DFT results

At the HSE06 hybrid DFT level, La on Zr's site next to La on Zr's site in HfZrO4 in Pc (polar orthorhombic phase, Hf and Zr in alternate (001) planes, charge -1, spin 1/2, about C1 symmetry, nucleus: O with 1 O at 2.06 Å, 2 Hf at 2.17 to 2.36 Å and 2 Zr at 2.23 to 2.27 Å, 2.06 Å from the atom with the most spin) (remark: this charge is never the stable one) shows a ¹⁷O A-tensor eigenvalue of smallest magnitude of -11.3 MHz, an intermediate-magnitude principal value of the ¹⁷O hyperfine tensor of -11.9 MHz, an oxygen-17 hyperfine interaction tensor eigenvalue farthest from zero of -210 MHz and a core-polarisation term of the isotropic ¹⁷O HFCC of 56.7 MHz.